Calculated properties

(110) superlattice composed of the perovskites CaTiO3 and CaZrO3, fully relaxed P21/c cell, repeat of 1 + 1 cation layers by DD-PBE0 on r2SCAN+rVV10 geometries (remark: not checked against measurements) => theoretical Eg 5.2 eV
short-circuited Mo(110)/ZrO2(001)/Mo(110) capacitor with a polar Pca2_1 film, 8 cation planes thick, bcc Mo strained to fit the film, abrupt single-domain model, polarization counted from cubic fluorite, with 1/2 F added for each outermost cation at its top interface by TASK on r2SCAN+rVV10 geometries (remark: not checked against measurements) => polarisation-induced change in mean electron barrier Δφn (both interfaces, up state minus down state) 0.04 eV
a-InGaZnO (In:Ga:Zn = 1:2:1), Zn atom (bonded to 4 O at 1.87 to 2.02 Å), no defects, quench #8 by LAK on r2SCAN geometries (remark: such values missed their lab check; a learned potential made the glass) => QCC C_Q for Zn-67 -22.6 MHz
gas-phase reaction MoH2Cp2 + SiCl(OSiH3)3 → MoH2CpCl + Si(OSiH3)3(cyclo[CHCHCHCHCH]), second reactant: a molecular model of a chloride; surface modeled: silica by ωB97X-D3(BJ) => molar reaction entropy ΔrS at T = 298 K and p = 1 bar 16.8 J/(mol K)